Crystal & Space group & Functional & Remark & Calculated band gap [eV] & experimental value \\
\hline
RbCa(CO₃)₂ & C2/c, No. 15 & hybrid DFT (HSE06) & - & 0.0 & - \\
LaIrSi₃ & I4mm, No. 107 & DFT (r2SCAN) & - & 0.0 & band gap = 0 eV (a metal, no gap) \\
LiHgI & Cmcm, No. 63 & hybrid DFT (HSE06) & - & 1.8 & - \\
Sr₆CaMg₅ & Cmmm, No. 65 & DFT (r2SCAN) & - & 0.0 & - \\
BiGa₂Te₄ & I4/m, No. 87 & r2SCAN+rVV10 & - & 0.4 & - \\
AcAgPb & P63mc & hybrid DFT (HSE06) & - & 0.0 & - \\
KTaSBr₄ & C2, No. 5 & hybrid DFT (HSE06) & - & 2.9 & - \\
K2NaRuF6 & P21/c & hybrid DFT (HSE06) & - & 2.7 & - \\
SrCa₂SnTe₄ & P2/m, No. 10 & hybrid DFT (HSE06) & - & 2.3 & - \\
Ba₄In₆O₁₃ & Iba2, No. 45 & hybrid DFT (HSE06) & - & 1.6 & - \\
Ca₂TiPt₃Ge₄ & P4̄m2, No. 115 & DFT (r2SCAN) & - & 0.0 & - \\
Sr₂YAsO₆ & Fm3̄m, No. 225 & DFT (r2SCAN) & - & 4.7 & - \\
PdAu4Zn5 & P4/mmm & DFT (r2SCAN) & - & 0.0 & - \\
Ca₃GeS₄ & Pmm2, No. 25 & DFT (r2SCAN) & - & 1.4 & - \\
Zr₂CuSb₃ & P4̄m2, No. 115 & hybrid DFT (HSE06) & - & 0.0 & - \\
Dy₂Y₂BICl₄ & C2/m, No. 12 & hybrid DFT (HSE06) & 4f levels left out & 0.0 & - \\